[r2SCAN+rVV10//rev-vdW-DF2] the reaction H2O* → OH* + H* on Ru(0001) precovered with 0.6 cymene per nm², 1.59 nm² cell, cymene: p-cymene (remark: the same calculation in rev-vdW-DF2 missed its lab check on clean surfaces' barriers; the clean surface's cell may differ in width): energy of the transition state less that on the clean surface, both relative to the gas = -0.13 eV
[DD-PBE0 on r2SCAN geometries] one extra Ir atom in amorphous SiC:H containing 42% H, Fermi level in the centre of the gap (remark: not checked against measurements; the glass is a bond-switching model; no lower charge was tried): most stable charge state = -1 e
[r2SCAN+rVV10 with HSE06 band edges] ordered GeSe0.75S0.25 [P-1], ruthenium incorporated on the germanium sublattice (RuGe), ordered alloy, Wyckoff position 2i with 1 S and 2 Se neighbors at an average distance of 2.53 Å: highest stable charge = 0.00 e, lowest stable charge = -2 e
[PBEsol] rock salt Al0.67Sc0.33N with As on 2.08% of the anion sites, relaxed lattice parameters and positions (zero stress), one Al32Sc16N47As SQS, no configurational averaging (remark: the same calculation in r2SCAN+rVV10 missed its lab check): energy relative to the wurtzite phase = 84.4 meV per formula unit
[HSE06] sapphire (Al2O3), carbon-vacancy pair (CAl–VO), total spin moment of 1 μB in the +2 charge state and 0 μB in the +1 charge state (remark: one charge is never the lowest (negative U)): mass-weighted displacement ΔQ between the charge states (+2/+1) = 4.76 amu^½ Å, largest displacement of an atom between the charge states (+2/+1) = 1.05 Å
[rev-vdW-DF2] bare GaN(10-10), ordered monolayer of the alcohol C10H5F17O (R-OH → RO* + H*, R = 1H,1H,2H,2H-perfluorodecyl, H* on a surface anion), 2.03 molecules per nm², 1 per cell (remark: not checked against measurements): reaction energy per molecule (from the uncoated surface and the gas, negative if favourable) = -3.15 eV, reaction energy per area (from the uncoated surface and the gas, negative if favourable) = -6.4 eV/nm²
[DD-r2SCAN] monoclinic Ga2O3, titanium-zinc pair (TiGa–ZnGa), ground-state configuration in each charge state (remark: not checked against measurements): relaxation volume (charge -1, Fermi level at the valence band top) = 6.5 Å³, relaxation volume (charge -1, Fermi level at the conduction band bottom) = -0.6 Å³
[r2SCAN] ZrC [Fm-3m], (111) surface, 16.3 Å slab, with a stepped cut in a cell of 6.66 × 6.66 Å at 60°, for the Zr atom 1.33 Å below the outermost atom (remark: may depend on the slab's thickness; r2SCAN probably overstates the clean faces' magnetism; the clean faces are a reconstruction, which may need heat to form): Bader charge = 1.59 e, atomic magnetic moment = 0.17 μB